DFT (r2SCAN) predicts that B trapped at a vacancy of V in V2N in P-31m (B next to 1 N) has a closest B-N contact of 1.59 angstrom and an off-centre distance of boron from the closest ideal vanadium site (vacated) of 1.36 angstrom.